First-principles data

Compound  Space group  Functional  Lowest ω_opt(Γ) (< 0 if imaginary) [cm^-1]
In4GaAs5  No. 44  PBE  44.58